Computed values

Q: What does PBEsol on rescaled r²SCAN geometries give for an unsupported Ø 0.63 nm nanowire with [110] axial orientation, made of cubic Rh [No. 225] (6-atom repeat unit) (remark: not checked against measurements)?
A: The excess energy with respect to bulk at 0 K is 1.561 eV/atom and the effective surface energy γ$_{eff}$ at 0 K (excess energy per nominal area) is 2.88 J/m².

Task: estimate the DFT-HSE06 result for an O vacancy with added H near the interface of amorphous Al2O3 on bixbyite In2O3(001) (1.9 Å into the amorphous Al2O3 from interface 1) (remark: one site in one model; includes a wider rearrangement of the stack; a lower structure may be missing; the passivant doesn't stay bonded at the defect; binding against interstitial H probably comes from the glass's unlike sites, not an attraction; its depth differs with its charge; not checked against measurements).
Answer: binding energy (positive if bound) relative to interstitial H 4.9 Å into the amorphous Al2O3 (Fermi level at mid-gap of bixbyite In2O3) 0.94 eV